Calculated properties

Task: estimate the RPBE result for the (110) surface of Li2Pt3B (P4332).
Answer: adsorption energy of H by RPBE -0.58 eV, adsorption energy of S by RPBE -1.663 eV and adsorption energy of H less that of S by RPBE 1.08 eV

Task: estimate the RPBE result for the (101) face of VRuP₂ (P2₁/m) (slab: large).
Answer: adsorption energy of H by RPBE -0.267 eV

Q: What does RPBE give for the (102) face of ZnIn₂SnSb₄ (I4̄2m) (remark: relaxed again to a volume 9% larger than its try's)?
A: The adsorption energy of H by RPBE is 0.16 eV.

Q: What does RPBE give for the (112) face of NdGaSi (I4₁md)?
A: The adsorption energy of H by RPBE is -0.12 eV.

Task: estimate the RPBE result for the (111) face of HfZnAl₂ (P4/mmm).
Answer: adsorption energy of H by RPBE -0.401 eV

Q: What does RPBE give for the (112) face of Cu₃SbTe₄ (I4̄2m) (remark: relaxed again to a volume 9% larger than its try's)?
A: The adsorption energy of H by RPBE is -0.12 eV.

Q: What does RPBE give for the (001) surface of Nb3Se2 (I4/mmm)?
A: The adsorption energy of H by RPBE is 0.63 eV.

Task: estimate the RPBE result for the (0001) face of ScFe₆Sn₆ (P6/mmm).
Answer: adsorption energy of H by RPBE -0.41 eV, adsorption energy of OH by RPBE 0.11 eV and adsorption energy of H less that of OH by RPBE -0.53 eV